Calculated properties

| crystal | symmetry | theory | result |
|---|---|---|---|
| Al$_{2}$Sr$_{3}$O$_{6}$ | I4/mmm | a calculation of effective masses (r²SCAN on HSE06's structure, without spin-orbit coupling) | energy separation between the CBM and the opposite-spin conduction band edge 0.00 eV; splitting between the lowest and next conduction bands at the conduction band minimum 1.74 eV; smallest separation ΔE$_{min}$ to the next band for near-edge hole states 0.07 eV; m$_{h}$* along the lightest direction 0.76 mₑ; depth of the highest opposite-spin valence state below the valence band maximum 0.00 eV; splitting between the top two valence bands at the VBM 0.11 eV |
| Mg2HgS3 | Fdd2 | a calculation of effective masses (r²SCAN on HSE06's structure, without spin-orbit coupling) | energy separation between the CBM and the opposite-spin conduction band edge 0.00 eV; splitting between the lowest and next conduction bands at the conduction band minimum 1.12 eV; smallest separation ΔE$_{min}$ to the next band for near-edge hole states 0.00 eV; m$_{h}$* along the lightest direction 0.84 mₑ; hole effective mass in the heaviest direction 7.86 mₑ; depth of the highest opposite-spin valence state below the valence band maximum 0.00 eV |